Relaxed structures from a DFT study of interstitial O near the interface of amorphous HfO2 on monolayer MoS2

They can include metastable forms and reference structures, such as a clean host or a free molecule. Learned potentials proposed many of the starting structures, and made any amorphous part.

A periodic cell (H8Hf46Mo16O97S32), relaxed in r2SCAN+rVV10:
199
Lattice="12.6898 0 0 0 10.9897 0 0 0 19.6023" pbc="T T T"
S 7.718 1.439 1.522
S 10.929 1.447 1.549
S 6.132 4.179 1.549
S 9.34 4.165 1.536
S 7.725 6.928 1.518
S 10.934 6.91 1.503
S 9.336 9.701 1.514
S 12.536 9.684 1.513
S 1.406 1.441 1.567
S 4.546 1.446 1.57
S 2.976 4.186 1.597
S 12.52 4.175 1.557
S 1.417 6.936 1.58
S 4.54 6.945 1.583
S 2.993 9.693 1.562
S 6.136 9.695 1.565
Mo 10.935 8.754 3.043
Mo 2.977 0.524 3.136
Mo 6.148 0.53 3.113
Mo 9.316 0.53 3.075
Mo 12.502 0.508 3.102
Mo 1.394 3.263 3.145
Mo 4.568 3.27 3.136
Mo 7.738 3.271 3.083
Mo 10.921 3.275 3.113
Mo 2.984 6.018 3.147
Mo 6.154 6.02 3.099
Mo 9.324 6.016 3.062
Mo 12.508 6.014 3.102
Mo 1.407 8.763 3.109
Mo 4.57 8.772 3.129
Mo 7.738 8.762 3.07
S 9.319 4.201 4.644
S 7.754 6.941 4.632
S 10.893 6.935 4.608
S 9.343 9.653 4.579
S 12.497 9.652 4.626
S 1.365 1.414 4.677
S 4.571 1.436 4.692
S 7.74 1.447 4.65
S 10.884 1.424 4.651
S 2.992 4.183 4.71
S 6.175 4.194 4.661
S 12.491 4.201 4.679
S 1.391 6.937 4.688
S 4.591 6.936 4.684
S 2.98 9.675 4.687
S 6.178 9.68 4.671
H 9.001 10.113 6.688
H 11.199 7.447 7.01
O 2.477 2.06 7.234
H 8.995 3.403 7.151
O 12.034 2.58 7.338
O 11.859 10.67 7.264
H 6.268 5.42 7.418
O 12.089 7.525 7.376
O 9.113 10.797 7.358
O 6.687 6.291 7.535
Hf 10.689 1.204 7.552
O 1.558 4.769 7.608
O 3.613 6.616 7.624
O 5.298 3.869 7.787
O 4.275 9.803 7.808
O 8.925 2.806 7.916
O 1.869 9.791 7.953
Hf 3.071 0.526 8.319
O 5.141 1.087 8.26
Hf 1.007 2.86 8.345
Hf 3.563 4.721 8.264
O 10.98 4.993 8.327
Hf 12.623 9.3 8.403
O 7.54 8.97 8.471
Hf 0.066 5.825 8.559
Hf 3.216 8.229 8.61
Hf 6.564 2.581 8.653
Hf 5.949 10.202 8.842
O 1.262 7.519 9.043
Hf 7.179 7.034 9.245
O 7.468 0.665 9.251
O 1.004 1.112 9.292
O 10.437 0.711 9.447
O 9.088 6.435 9.416
O 10.675 8.85 9.415
Hf 9.065 10.059 9.41
O 7.454 4.395 9.549
O 5.274 8.093 9.548
O 2.939 3.197 9.586
Hf 9.584 4.402 9.6
O 0.542 4.259 9.891
O 3.676 5.544 10.152
O 3.137 0.191 10.322
O 12.167 6.547 10.44
O 0.409 9.711 10.356
O 5.922 2.529 10.516
O 11.084 3.187 10.574
O 3.028 8.308 10.731
O 5.759 10.559 10.782
Hf 10.187 7.355 10.94
O 8.408 8.534 10.853
O 8.519 2.64 11.02
O 6.466 6.214 11.075
Hf 1.135 0.528 11.188
Hf 0.848 7.942 11.163
Hf 10.277 1.564 11.322
Hf 4.592 6.987 11.263
O 8.84 10.925 11.322
Hf 7.068 1.055 11.436
Hf 2.92 3.993 11.445
O 10.229 5.34 11.37
Hf 6.826 4.153 11.545
Hf 12.17 4.669 11.634
Hf 4.005 10.189 11.856
O 1.478 5.405 11.97
O 1.76 2.304 12.098
O 11.621 8.259 12.133
O 12.018 0.756 12.201
O 4.862 4.204 12.274
O 5.177 8.589 12.505
O 2.042 10.247 12.486
Hf 8.234 9.289 12.771
O 8.19 4.659 13.015
O 9.262 7.388 12.986
O 1.508 7.884 13.01
O 4.51 0.615 13.064
O 6.819 2.426 13.05
O 3.716 6.522 13.059
O 7.105 10.87 13.199
O 9.777 1.676 13.3
O 12.267 3.556 13.359
O 9.937 9.821 13.519
O 12.179 6.134 13.622
O 2.773 4.015 13.7
Hf 1.77 6.077 13.98
Hf 11.158 0.347 14.138
Hf 1.297 2.594 14.149
O 6.015 5.927 14.13
Hf 11.051 7.927 14.065
Hf 8.51 2.999 14.275
Hf 4.955 7.682 14.33
Hf 4.648 4.429 14.401
Hf 8.038 6.275 14.369
O 7.149 8.298 14.393
Hf 1.59 9.454 14.374
Hf 5.868 0.865 14.472
O 12.237 9.586 14.559
O 1.7 0.538 14.684
O 3.536 9.08 14.871
Hf 11.549 4.762 15.143
O 9.978 6.148 15.112
O 4.756 2.491 15.16
O 0.917 4.521 15.303
O 1.324 7.571 15.339
O 12.423 1.747 15.351
O 10.166 3.256 15.45
O 3.525 5.921 15.382
O 7.492 1.781 15.545
O 7.804 4.516 15.489
O 5.678 10.287 15.703
O 10.148 0.535 15.805
O 9.859 8.708 15.862
O 2.223 2.584 16.152
O 11.958 6.599 16.343
O 5.236 7.735 16.374
O 7.854 6.901 16.456
O 5.32 4.526 16.574
Hf 7.083 8.866 16.573
Hf 1.248 0.71 16.727
O 1.614 9.669 16.671
Hf 3.886 9.514 16.877
Hf 11.181 2.078 17.027
Hf 4.195 2.483 17.119
O 11.802 4.087 17.133
Hf 10.137 7.108 17.081
O 1.785 5.966 17.239
Hf 0.757 7.785 17.232
O 8.046 10.517 17.15
O 3.323 0.527 17.317
Hf 1.173 3.96 17.322
Hf 7.247 5.041 17.323
O 12.04 0.108 17.389
Hf 3.967 6.062 17.362
Hf 10.219 10.181 17.353
Hf 7.713 1.532 17.512
O 5.773 1.615 17.938
O 3.088 7.917 17.852
O 11.54 8.481 17.911
O 0.49 2.193 18.029
O 3.242 4.083 18.026
O 7.89 3.411 18.128
O 9.723 1.235 18.197
O 9.182 5.658 18.235
O 8.89 8.491 18.234
O 5.662 9.364 18.15
O 1.077 5.958 18.543
O 5.766 6.08 18.529
H 5.879 10.193 18.599
H 9.576 4.883 18.653
H 5.947 6.868 19.055
H 8.752 8.29 19.166

A periodic cell (H8Hf46Mo16O97S32, charge +1, net moment 1 μB), relaxed in r2SCAN+rVV10:
199
Lattice="12.6898 0 0 0 10.9897 0 0 0 19.6023" pbc="T T T"
O 1.283 7.777 0.945
S 1.299 6.253 1.293
S 12.354 3.967 1.542
S 9.212 4.057 1.55
S 4.438 6.828 1.54
S 7.615 6.825 1.512
S 10.8 6.811 1.474
S 9.2 9.617 1.534
S 2.948 9.703 1.513
S 12.331 9.709 1.473
S 1.289 1.339 1.567
S 4.474 1.344 1.579
S 7.613 1.34 1.55
S 10.775 1.352 1.571
S 2.909 3.966 1.579
S 6.032 4.064 1.555
S 6.045 9.597 1.56
Mo 1.282 8.714 2.904
Mo 12.346 5.843 3.034
Mo 10.825 8.66 3.013
Mo 2.883 0.44 3.133
Mo 6.045 0.417 3.13
Mo 9.195 0.427 3.111
Mo 12.369 0.434 3.108
Mo 1.279 3.136 3.146
Mo 7.622 3.171 3.107
Mo 10.786 3.158 3.137
Mo 2.909 5.841 3.073
Mo 6.04 5.918 3.083
Mo 9.208 5.92 3.057
Mo 4.446 8.666 3.078
Mo 7.622 8.651 3.077
Mo 4.475 3.142 3.157
S 1.273 6.866 4.457
S 4.455 6.828 4.639
S 7.635 6.834 4.628
S 10.8 6.832 4.584
S 2.819 9.536 4.596
S 9.241 9.531 4.589
S 12.429 9.53 4.553
S 1.262 1.306 4.687
S 4.469 1.315 4.711
S 7.622 1.344 4.681
S 10.768 1.322 4.679
S 2.877 4.068 4.697
S 6.063 4.109 4.67
S 9.2 4.119 4.661
S 12.38 4.093 4.673
S 6.042 9.549 4.659
H 9.061 10.106 6.699
H 11.202 7.45 7.054
O 2.48 2.046 7.188
H 9.055 3.417 7.163
O 11.894 10.658 7.224
O 12.075 2.577 7.295
O 9.153 10.813 7.349
H 6.3 5.439 7.438
O 12.117 7.527 7.35
O 6.711 6.318 7.533
Hf 10.737 1.199 7.568
O 1.591 4.783 7.586
O 3.635 6.648 7.601
O 5.326 3.895 7.77
O 4.306 9.818 7.796
O 8.971 2.812 7.919
O 1.902 9.803 7.944
O 5.169 1.109 8.243
Hf 3.098 0.537 8.308
Hf 1.039 2.873 8.326
Hf 3.597 4.755 8.261
O 11.017 4.997 8.329
Hf 12.657 9.302 8.399
O 7.567 8.993 8.465
Hf 0.1 5.838 8.556
Hf 3.252 8.245 8.621
Hf 6.592 2.605 8.653
Hf 5.978 10.227 8.838
O 1.29 7.537 9.035
O 7.502 0.692 9.238
O 1.034 1.13 9.279
Hf 7.206 7.06 9.251
O 9.115 6.445 9.416
O 10.705 8.856 9.394
Hf 9.099 10.071 9.41
O 10.498 0.707 9.455
O 7.477 4.417 9.543
O 2.974 3.212 9.551
Hf 9.61 4.412 9.607
O 5.295 8.108 9.557
O 0.591 4.276 9.885
O 3.703 5.572 10.138
O 3.164 0.195 10.307
O 0.443 9.721 10.348
O 12.195 6.562 10.434
O 5.947 2.557 10.513
O 11.131 3.202 10.568
O 3.054 8.307 10.75
O 8.444 8.556 10.842
O 5.79 10.594 10.77
Hf 10.218 7.366 10.936
O 8.563 2.671 11.003
O 6.499 6.244 11.078
Hf 1.163 0.539 11.181
Hf 0.88 7.951 11.17
Hf 10.316 1.585 11.325
Hf 4.617 6.992 11.291
O 8.879 10.951 11.311
Hf 7.104 1.084 11.423
Hf 2.939 4.013 11.427
O 10.264 5.352 11.374
Hf 6.848 4.184 11.546
Hf 12.208 4.689 11.627
O 1.518 5.458 11.949
Hf 4.039 10.213 11.852
O 1.791 2.326 12.075
O 11.647 8.284 12.121
O 12.055 0.78 12.204
O 4.884 4.281 12.263
O 5.24 8.624 12.475
O 2.075 10.272 12.484
Hf 8.275 9.323 12.758
O 4.55 0.654 13.039
O 6.867 2.462 13.032
O 8.204 4.706 13.024
O 9.293 7.418 12.982
O 1.516 7.915 13.03
O 3.767 6.578 13.133
O 7.144 10.904 13.178
O 9.821 1.719 13.303
O 12.321 3.603 13.362
O 9.97 9.859 13.521
O 12.211 6.179 13.641
O 2.794 4.05 13.666
Hf 1.802 6.104 13.982
Hf 11.198 0.382 14.143
Hf 1.34 2.621 14.132
Hf 11.077 7.968 14.055
O 6.038 5.981 14.184
Hf 8.555 3.05 14.276
Hf 5.044 7.778 14.326
Hf 5.912 0.921 14.441
Hf 4.654 4.495 14.426
Hf 8.073 6.315 14.384
O 7.205 8.348 14.386
Hf 1.622 9.482 14.381
O 12.27 9.612 14.561
O 1.728 0.57 14.666
O 3.581 9.136 14.829
O 4.807 2.539 15.13
O 10.015 6.202 15.127
Hf 11.587 4.814 15.165
O 0.956 4.595 15.315
O 12.467 1.791 15.351
O 1.398 7.565 15.381
O 7.541 1.823 15.531
O 10.206 3.304 15.461
O 7.834 4.56 15.509
O 3.457 5.853 15.464
O 5.733 10.341 15.67
O 10.201 0.572 15.818
O 9.92 8.751 15.879
O 2.287 2.63 16.105
O 12.007 6.605 16.392
O 5.276 7.833 16.355
O 7.871 6.961 16.468
O 5.309 4.537 16.603
Hf 7.117 8.932 16.571
O 1.664 9.712 16.644
Hf 1.3 0.755 16.715
Hf 3.926 9.552 16.837
Hf 11.245 2.129 17.036
Hf 4.255 2.5 17.094
Hf 10.184 7.145 17.096
O 11.854 4.132 17.16
Hf 0.844 7.779 17.246
O 8.099 10.569 17.181
O 3.364 0.567 17.3
Hf 1.249 4.024 17.282
Hf 7.215 5.107 17.32
O 12.092 0.162 17.42
Hf 3.831 6.032 17.428
Hf 10.278 10.218 17.354
Hf 7.766 1.595 17.497
O 1.646 5.971 17.839
O 3.105 7.953 17.794
O 5.821 1.607 17.926
O 11.609 8.503 17.934
O 0.571 2.257 18.017
O 3.27 4.042 18.058
O 5.685 9.468 18.142
O 9.765 1.327 18.204
O 7.835 3.478 18.158
O 9.193 5.693 18.234
O 8.955 8.533 18.249
O 5.696 6.16 18.518
H 5.886 10.348 18.497
H 9.57 4.879 18.588
H 5.86 7.035 18.893
H 8.822 8.334 19.18

A periodic cell (H8Hf46Mo16O97S32, charge +1, net moment 1 μB), relaxed in r2SCAN+rVV10:
199
Lattice="12.6898 0 0 0 10.9897 0 0 0 19.6023" pbc="T T T"
O 2.99 5.068 1.061
S 2.978 3.526 1.309
S 1.35 1.245 1.549
S 7.721 1.344 1.545
S 6.132 4.095 1.512
S 9.324 4.082 1.514
S 12.508 4.081 1.5
S 10.9 6.848 1.486
S 7.727 6.862 1.51
S 1.341 6.974 1.51
S 9.323 9.621 1.55
S 12.488 9.611 1.526
S 4.598 1.251 1.566
S 10.908 1.345 1.559
S 4.61 6.999 1.558
S 2.992 9.617 1.577
S 6.163 9.617 1.592
Mo 9.315 5.928 3.047
Mo 12.502 5.935 3.035
Mo 2.978 6.02 2.971
Mo 2.967 0.426 3.149
Mo 9.309 0.45 3.104
Mo 12.473 0.406 3.128
Mo 1.349 3.103 3.069
Mo 4.607 3.108 3.074
Mo 7.73 3.197 3.07
Mo 10.912 3.199 3.083
Mo 6.138 5.943 3.06
Mo 1.373 8.707 3.107
Mo 7.738 8.672 3.101
Mo 10.917 8.667 3.064
Mo 6.162 0.426 3.153
Mo 4.585 8.719 3.154
S 2.977 4.135 4.475
S 6.15 4.111 4.627
S 9.318 4.123 4.625
S 12.501 4.121 4.619
S 1.404 6.831 4.601
S 4.545 6.829 4.623
S 7.737 6.826 4.623
S 10.903 6.822 4.587
S 9.339 9.568 4.614
S 1.36 1.335 4.674
S 4.563 1.347 4.701
S 7.745 1.392 4.67
S 10.877 1.373 4.658
S 2.962 9.585 4.701
S 6.19 9.586 4.715
S 12.472 9.561 4.652
H 9.04 10.118 6.704
H 11.161 7.438 7.085
O 2.457 2.033 7.18
H 9.03 3.42 7.162
O 11.866 10.671 7.246
O 12.047 2.59 7.305
H 6.275 5.445 7.423
O 12.083 7.523 7.357
O 9.123 10.824 7.355
O 6.684 6.323 7.53
Hf 10.707 1.213 7.576
O 1.573 4.778 7.583
O 3.614 6.647 7.595
O 5.3 3.891 7.761
O 4.279 9.811 7.806
O 8.945 2.816 7.919
O 1.874 9.793 7.943
O 5.139 1.104 8.245
Hf 3.07 0.527 8.309
Hf 1.019 2.869 8.323
Hf 3.574 4.754 8.256
O 10.986 5.003 8.33
Hf 12.627 9.299 8.398
O 7.539 8.992 8.468
Hf 0.075 5.83 8.557
Hf 3.226 8.235 8.626
Hf 6.559 2.603 8.653
Hf 5.951 10.224 8.843
O 1.265 7.527 9.036
O 7.471 0.691 9.242
O 1.01 1.126 9.277
Hf 7.174 7.058 9.252
O 9.083 6.443 9.416
O 10.674 8.854 9.394
Hf 9.072 10.072 9.412
O 10.464 0.712 9.461
O 2.95 3.204 9.544
O 7.445 4.412 9.543
Hf 9.58 4.413 9.606
O 5.266 8.098 9.564
O 0.56 4.267 9.879
O 3.673 5.564 10.136
O 3.133 0.184 10.308
O 0.408 9.716 10.344
O 12.168 6.556 10.434
O 5.914 2.553 10.513
O 11.096 3.2 10.568
O 3.025 8.295 10.755
O 8.415 8.552 10.843
O 5.758 10.589 10.774
Hf 10.187 7.362 10.937
O 8.529 2.667 11.01
O 6.472 6.238 11.082
Hf 1.13 0.53 11.179
Hf 0.849 7.948 11.168
Hf 10.284 1.585 11.332
Hf 4.587 6.975 11.299
O 8.849 10.947 11.315
Hf 7.074 1.079 11.424
Hf 2.913 3.998 11.425
O 10.231 5.349 11.373
Hf 6.817 4.178 11.547
Hf 12.176 4.683 11.627
O 1.492 5.436 11.948
Hf 4.005 10.198 11.851
O 1.763 2.312 12.071
O 11.614 8.277 12.123
O 12.023 0.77 12.206
O 4.853 4.283 12.263
O 5.209 8.612 12.477
O 2.037 10.252 12.476
Hf 8.24 9.313 12.76
O 4.506 0.633 13.049
O 6.827 2.45 13.034
O 8.168 4.696 13.028
O 9.258 7.407 12.984
O 1.482 7.894 13.025
O 3.735 6.568 13.147
O 7.108 10.893 13.177
O 9.783 1.704 13.308
O 12.281 3.582 13.354
O 9.935 9.844 13.526
O 12.171 6.156 13.624
O 2.765 4.03 13.665
Hf 1.772 6.082 13.979
Hf 11.162 0.365 14.144
Hf 1.303 2.603 14.128
Hf 11.044 7.949 14.057
O 6.001 5.973 14.196
Hf 8.512 3.035 14.28
Hf 5.013 7.773 14.332
Hf 5.875 0.904 14.442
Hf 4.619 4.485 14.439
Hf 8.036 6.303 14.387
O 7.171 8.339 14.391
Hf 1.587 9.464 14.374
O 12.236 9.594 14.561
O 1.684 0.55 14.659
O 3.545 9.124 14.832
O 4.773 2.523 15.131
O 9.974 6.181 15.125
Hf 11.546 4.792 15.151
O 12.427 1.775 15.349
O 0.915 4.573 15.302
O 1.37 7.545 15.368
O 7.503 1.807 15.536
O 10.165 3.286 15.46
O 7.792 4.546 15.512
O 3.412 5.822 15.483
O 5.698 10.328 15.677
O 10.164 0.553 15.821
O 9.892 8.735 15.884
O 2.245 2.604 16.096
O 11.968 6.596 16.359
O 5.235 7.826 16.361
O 7.834 6.95 16.474
O 5.269 4.517 16.615
Hf 7.075 8.92 16.58
O 1.627 9.689 16.641
Hf 1.259 0.733 16.71
Hf 3.881 9.525 16.845
Hf 11.205 2.112 17.035
Hf 4.214 2.47 17.089
O 11.811 4.119 17.149
Hf 10.15 7.126 17.096
Hf 0.806 7.747 17.227
O 8.062 10.552 17.191
O 3.323 0.544 17.3
Hf 1.202 4.002 17.27
Hf 7.176 5.092 17.323
O 12.055 0.14 17.418
Hf 10.242 10.201 17.359
Hf 7.729 1.58 17.502
Hf 3.778 5.993 17.455
O 1.591 5.94 17.832
O 3.052 7.927 17.808
O 5.783 1.592 17.934
O 11.588 8.47 17.94
O 0.526 2.237 18.013
O 3.221 4.007 18.042
O 9.729 1.311 18.205
O 7.801 3.463 18.159
O 9.16 5.677 18.234
O 5.641 9.45 18.155
O 8.934 8.519 18.258
O 5.657 6.146 18.52
H 5.839 10.328 18.516
H 9.538 4.861 18.581
H 5.813 7.03 18.879
H 8.806 8.309 19.187

A periodic cell (H8Hf46Mo16O97S32, charge -1, net moment 1 μB), relaxed in r2SCAN+rVV10:
199
Lattice="12.6898 0 0 0 10.9897 0 0 0 19.6023" pbc="T T T"
O 10.79 6.558 0.007
S 1.272 1.185 1.524
S 4.426 1.187 1.528
S 7.594 1.194 1.493
S 10.793 1.195 1.534
S 2.846 3.925 1.546
S 6.004 3.935 1.514
S 9.208 3.933 1.513
S 12.384 3.93 1.516
S 1.273 6.686 1.51
S 4.417 6.69 1.541
S 7.602 6.666 1.523
S 10.784 6.658 1.511
S 2.86 9.439 1.522
S 6.023 9.424 1.542
S 12.394 9.435 1.495
S 9.195 9.453 1.531
Mo 10.798 8.444 3.033
Mo 2.848 0.272 3.093
Mo 6.022 0.273 3.079
Mo 9.177 0.308 3.074
Mo 12.377 0.276 3.076
Mo 1.269 3.01 3.097
Mo 4.439 3.016 3.091
Mo 7.598 3.017 3.057
Mo 10.793 3.033 3.082
Mo 2.851 5.765 3.088
Mo 6.02 5.761 3.074
Mo 9.215 5.779 3.069
Mo 12.359 5.777 3.066
Mo 1.275 8.511 3.07
Mo 4.437 8.519 3.093
Mo 7.604 8.504 3.077
S 1.25 1.171 4.641
S 4.439 1.182 4.647
S 7.592 1.202 4.636
S 10.772 1.195 4.632
S 6.035 3.936 4.628
S 9.189 3.94 4.627
S 12.372 3.957 4.632
S 1.269 6.687 4.636
S 4.446 6.68 4.635
S 7.613 6.683 4.628
S 2.845 9.424 4.647
S 6.034 9.429 4.65
S 9.215 9.41 4.585
S 12.367 9.405 4.596
S 2.863 3.939 4.654
S 10.778 6.67 4.653
H 9.005 10.132 6.645
H 11.389 7.423 6.867
H 9.004 3.385 7.1
O 2.488 1.976 7.179
O 12.117 2.573 7.337
O 12 10.671 7.287
O 9.214 10.78 7.332
H 6.325 5.445 7.425
O 12.221 7.503 7.355
Hf 10.793 1.174 7.495
O 1.64 4.751 7.598
O 6.667 6.342 7.585
O 3.675 6.668 7.575
O 5.381 3.896 7.758
O 4.361 9.792 7.829
O 8.951 2.847 7.911
O 1.962 9.757 7.986
Hf 3.656 4.78 8.208
Hf 3.137 0.491 8.305
O 5.198 1.111 8.28
Hf 1.109 2.833 8.306
O 11.109 4.97 8.354
Hf 0.03 9.273 8.422
Hf 0.163 5.838 8.519
O 7.573 9.025 8.457
Hf 6.621 2.617 8.664
Hf 3.327 8.21 8.678
Hf 6.005 10.247 8.882
O 1.369 7.486 9.061
O 7.546 0.708 9.248
O 1.12 1.121 9.319
Hf 7.209 7.107 9.261
O 10.511 0.743 9.409
O 9.127 6.44 9.351
O 10.734 8.871 9.375
Hf 9.136 10.099 9.378
O 3.079 3.211 9.495
O 7.486 4.428 9.566
Hf 9.616 4.396 9.562
O 5.311 8.107 9.622
O 0.802 4.249 9.994
O 3.673 5.627 10.077
O 3.232 0.103 10.299
O 12.191 6.564 10.361
O 0.514 9.663 10.369
O 6.001 2.575 10.547
O 11.194 3.213 10.476
O 3.085 8.238 10.842
O 8.464 8.585 10.799
O 5.883 10.613 10.826
Hf 10.211 7.359 10.859
O 8.644 2.689 10.97
O 6.563 6.281 11.098
Hf 1.224 0.482 11.201
Hf 0.958 7.855 11.179
Hf 10.402 1.605 11.29
Hf 2.774 4.063 11.291
O 10.249 5.343 11.33
O 8.967 10.97 11.313
Hf 7.196 1.127 11.429
Hf 4.637 6.881 11.391
Hf 6.867 4.229 11.558
Hf 12.194 4.699 11.561
O 1.475 5.673 11.923
Hf 4.107 10.182 11.867
O 1.97 2.244 12.039
O 11.671 8.257 12.048
O 12.099 0.748 12.204
O 4.854 4.49 12.178
O 5.29 8.601 12.454
O 2.151 10.254 12.521
Hf 8.29 9.349 12.735
O 9.322 7.444 12.899
O 6.932 2.528 13.037
O 8.24 4.756 13.035
O 4.612 0.608 13.084
O 12.539 3.546 13.09
O 1.412 7.956 13.112
O 7.24 10.982 13.201
O 9.905 1.827 13.275
O 3.763 6.654 13.268
O 2.719 4.158 13.587
O 9.958 9.871 13.614
O 12.174 6.231 13.834
Hf 11.121 8.056 13.928
Hf 1.361 2.643 14.047
Hf 1.739 6.111 14.011
Hf 11.195 0.456 14.184
O 6.053 6.059 14.186
Hf 8.633 3.136 14.302
O 7.236 8.385 14.3
Hf 5.975 1.01 14.439
Hf 4.608 4.626 14.375
Hf 8.112 6.409 14.395
Hf 5.14 7.894 14.362
Hf 1.638 9.52 14.407
O 1.71 0.589 14.639
O 12.251 9.648 14.618
O 3.601 9.202 14.84
O 4.812 2.644 15.024
O 10.028 6.698 15.235
O 12.468 1.866 15.275
O 10.348 3.614 15.416
O 0.809 4.705 15.36
O 7.896 4.636 15.494
O 3.357 5.798 15.528
O 1.399 7.571 15.462
O 7.573 1.943 15.593
Hf 11.494 5.276 15.614
O 5.831 10.443 15.691
O 10.114 0.824 15.763
O 2.281 2.725 16.018
O 9.302 9.127 16.267
O 7.788 7.027 16.418
O 5.311 7.953 16.386
O 5.325 4.623 16.532
Hf 1.276 0.833 16.671
Hf 7.168 9.062 16.742
O 1.651 9.776 16.686
Hf 3.958 9.661 16.848
O 11.876 7.005 16.881
Hf 11.299 2.337 16.974
Hf 4.244 2.587 16.997
O 3.344 0.663 17.206
O 12.049 0.318 17.333
Hf 1.32 4.094 17.268
Hf 7.216 5.197 17.302
Hf 1.03 7.83 17.305
O 11.927 4.292 17.358
Hf 3.888 6.069 17.447
Hf 9.886 7.517 17.439
Hf 10.093 10.617 17.478
Hf 7.693 1.791 17.593
O 9.329 5.522 17.747
O 3.146 8.023 17.788
O 8 10.757 17.756
O 5.735 1.701 17.886
O 1.735 6.026 17.857
O 0.617 2.337 17.953
O 3.313 4.085 18.033
O 9.775 1.71 18.131
O 5.554 9.707 18.181
O 7.634 3.614 18.33
H 9.747 4.995 18.437
O 10.769 9.017 18.409
O 5.726 6.203 18.502
O 8.019 8.143 18.5
H 5.751 10.61 18.483
H 6.006 7.039 18.902
H 8.141 8.761 19.234
